DFT results

## Al1 N1, complex of an Al vacancy and an interstitial H atom (V_Al–H_i), charge +1, spin 3/2, about Cs symmetry, nucleus: Al with 4 N at 1.87 to 1.88 Å, 1.88 Å from the atom with the most spin, mean of 2 alike, the lower in isotropic coupling's size of 2 such
PBEsol on HSE06 geometries results
remark: a state with opposed spins is lower; the ground state is unsure; the isotropic part lacks core polarization
²⁷Al Fermi contact coupling A_iso: -8.19 MHz
²⁷Al dipolar hyperfine coupling b (A∥ = a_iso + 2b): 0.36 MHz

## α-Al2O3, complex of an Al vacancy and an interstitial H atom (V_Al–H_i), charge -1, spin 1/2, about C1 symmetry, nucleus: Al with 6 O at 1.75 to 2.08 Å, 1.94 Å from the atom with the most spin
PBEsol on HSE06 geometries results
remark: the isotropic part lacks core polarization
²⁷Al Fermi contact coupling A_iso: -13.3 MHz
²⁷Al dipolar hyperfine coupling b (A∥ = a_iso + 2b): 0.77 MHz